{"compound": "reaction Ir(hfac)(CO)2* + H* → Ir(CO)2* + Hhfac* on Ir(211) precovered with 5.5 H per nm²", "system": "1.82 nm² cell, Hhfac: hexafluoroacetylacetone (enol), hfac: hexafluoroacetylacetonate", "method": "RPBE//rev-vdW-DF2", "activation barrier from the separately adsorbed reactants [eV]": 0.77}